Calculated properties

Formula, Space group, Case, Functional, Remark, "Initial-state Hf 4f BE shift vs. pristine bulk (one atom, 0.0 Å from defect center) [eV]", "Initial-state Hf 4f ΔBE referenced to the defect-free host (1 atom, distance to defect center 2.6 Å, algebraic minimum over 2 nonequivalent sites at that distance) [eV]", "Hf 4f BE(defective) − BE(pristine), initial state only, single atom, higher-valued of 2 kinds of site at 2.6 Å from the defect centre [eV]", "Initial-state Hf 4f BE shift vs. pristine bulk (one atom, 2.8 Å from defect center) [eV]", "Initial-state Hf 4f BE shift vs. pristine bulk (one atom, 3.0 Å from defect center) [eV]", "Initial-state Hf 4f BE shift vs. pristine bulk (one atom, 3.2 Å from defect center) [eV]"
monoclinic HfO2, P21/c, "interstitial Hf, charge 0", r2SCAN, "such values missed their lab check, which had only other elements; the frozen core may make Hf's shifts 10 to 20% too large", -2.21, -0.68, -0.60, -0.44, 0.13, -0.19